Computed values

When a free-standing (112) slab of tetragonal (P42/nmc) ZrO2 with 8 cation layers (H2O adsorbed on both surfaces at 1 per 37 Å² each, indexed to lattice parameters 3.6, 3.6 and 5.2 Å) is calculated with one-shot HSE06 on r2SCAN+rVV10 orbitals and geometries (remark: not checked against measurements; it may have no barrier to the lower form; sensitive to the arrangement of H; only metastable), the ionisation potential shift relative to the clean slab (measured from the bulk valence band maximum, averaged over the two faces) is 1.41 eV.

When a free-standing (-111) slab of monoclinic (P21/c) Hf0.5Zr0.5O2 with 5 cation layers (alternating Hf and Zr planes, 1 HF adsorbed per 44 Å² cell on each surface) is calculated with one-shot HSE06 on r2SCAN+rVV10 orbitals and geometries (remark: not checked against measurements; sensitive to the arrangement of H), the ionisation potential shift relative to the clean slab (measured from the bulk valence band maximum, averaged over the two faces) is -0.42 eV.

We ran one-shot HSE06 on r2SCAN+rVV10 orbitals and geometries on a slab model of the orthorhombic Pca21 HfO2 (101) surface (free-standing, 8 cation layers) (P ∥ c, NH2⁻(ads) on the P+ face and H⁺(ads) on the P− face, 1 of each per 36 Å² cell) (remark: not checked against measurements; sensitive to the arrangement of H) and found that its ionisation potential shift relative to the clean slab (measured from the bulk valence band maximum, averaged over the two faces) is -0.45 eV.